Computed values

Au4InSb3O8 (R-3m) was studied in PBEsol, where its electron effective mass m* equals 0.44 m₀.

Within PBEsol, AcZnAsO (P4/nmm) (remark: doubtful: the gap is so narrow that the bands may be inverted) is found to have an electron effective mass m* of 0.21 m₀.

Within r2SCAN, HgZn3S3Se (R3m) is found to have an electron effective mass m* of 0.14 m₀.

Within r²SCAN+D3(BJ), strontium gallium phosphide (Sr3Ga2P4) (C2/c) is found to have an electron effective mass m* of 0.40 m₀.

Within r²SCAN+D3(BJ), InGa2S2Se (Cm) is found to have an electron effective mass m* of 0.30 m₀.

Cs2GeI4 (I4/mmm) was studied in r2SCAN, where its electron effective mass m* equals 0.16 m₀.

Within PBEsol, cesium ruthenium oxide (Cs4RuO4) (I4/m) (remark: not the ground state) is found to have an electron effective mass m* of 4.43 m₀.

Within MS1, Mg2ZnHgSe4 (Cm) (remark: doubtful: the cell isn't fully relaxed) is found to have an electron effective mass m* of 0.15 m₀.

Within sX-LDA, magnesium cadmium telluride (MgCdTe2) (Cm) is found to have an electron effective mass m* of 0.13 m₀.

A two-dimensional structure of InSbS (C2/m) (2 ML) was studied in r²SCAN+D4, where its electron effective mass m* equals 0.23 m₀.

Within r²SCAN+rVV10, a sheet of Sn2InSbTe5 (P21) (2 layers) (remark: doubtful: differences from other cells or methods may come from unequal k-meshes, smearings or other settings) is found to have an electron effective mass m* of 0.39 m₀.

barium vanadium fluoride (BaVF6) (R-3m) was studied in r2SCAN (remark: doubtful), where its electron effective mass m* equals 7.85 m₀.